First-principles data

NNiSr<sub>8</sub> in P-3m1 by PET-OMat, harmonic (on a structure that the potential relaxed and DFT didn't) -> lowest Γ-point optical phonon frequency from a machine-learned potential (negative if imaginary) 7 cm^-1, ω<sub>max</sub>(Γ) (MLIP, no LO-TO splitting) 274 cm^-1, MLIP-predicted frequency of the softest cell-doubling mode (negative for an unstable mode) 3 cm^-1, frequency of the most unstable phonon mode with a machine-learned interatomic potential (negative, or 0 if all modes are stable) 0 cm^-1, highest phonon frequency from a machine-learned interatomic potential 333 cm^-1, mean phonon frequency ⟨ω⟩ (MLIP) 106 cm^-1